crystal & space group & case & theory & result \\
\hline
rhombohedral tantalum niobium carbide (Ta2Nb2C3) & R-3m & - & r2SCAN & DOS within ~0.2 eV of EF 0.292 states/eV per atom \\
monoclinic lead manganese bromide (PbMn2Br6) & C2/m & atomically thin sheet, 1 layer & LDA & conduction-band effective mass 1.33 m₀ \\